GGA-PBEsol predicts that the rhombohedral Rh2NiAl4 (10-11) surface [R-3m] (14.1 Å slab) has a work function of 4.21 eV.
BEEF-vdW gives Sn substituting for Al (9-fold site) in La3NiAl5 [P31m] (1 in 15) a density of states within about 0.4 eV of the Fermi level of 0.682 states/eV per atom.
optB88-vdW gives the hexagonal TaW2MoP4 (11-20) surface [P-6m2] (6.5 Å slab) a density of states within about 0.2 eV of the Fermi level of 0.847 states/eV per atom.
HSEsol gives a neutral Ta-on-Si antisite in orthorhombic TaWSi [Pnma] (24-atom host supercell) a density of states within about 0.4 eV of the Fermi level of 0.438 states/eV per atom.